DFT results

AgAu3Ga3 in Fmm2, no. 42
functional: r2SCAN meta-GGA
remark: doubtful: the cell and its end members may not have kept one structure
energy of mixing from Ag4Ga3 and Au4Ga3 in the I4mm structure: -34.37 meV/atom